DFT results

DFT (r2SCAN) run on Sc18CsAs12Te9 (P-62m) finished: magnetic moment per atom = 0.0 μ_B/atom
DFT (r2SCAN) run on T-TaYO4 (I41/a) finished: magnetic moment per atom = 0.0 μ_B/atom
r²SCAN+U run on orthorhombic VCaO3 (Pnma) finished: magnetic moment per atom = 0.0 μ_B/atom
DFT-PBEsol run on CuIn31P31I (R3m) finished: magnetic moment per atom = 0.0 μ_B/atom
r²SCAN+rVV10 run on CdSiP2 (P41212) finished: magnetic moment per atom = 0.0 μ_B/atom
r²SCAN+rVV10 run on MgHg2Cd8TcS12 (P1) finished: magnetic moment per atom = 0.0 μ_B/atom
DFT (r2SCAN) run on W2Rb3O8 (C2/m) (remark: the magnetic order is undecided) finished: magnetic moment per atom = 0.1 μ_B/atom
r²SCAN+rVV10 run on Ta2SnSeS4 (P21/c) finished: magnetic moment per atom = 0.0 μ_B/atom
DFT (r2SCAN) run on Al2TeO6 (P-31m) finished: magnetic moment per atom = 0.0 μ_B/atom
r²SCAN+rVV10 run on MoTiZnBi2O9 (C2) finished: magnetic moment per atom = 0.0 μ_B/atom
DFT (r2SCAN) run on aragonite CaCO3 (Pnma) finished: magnetic moment per atom = 0.0 μ_B/atom
DFT (r2SCAN) run on KLa4Pd15 (P4/mmm) (remark: the magnetic order is undecided) finished: magnetic moment per atom = 0.0 μ_B/atom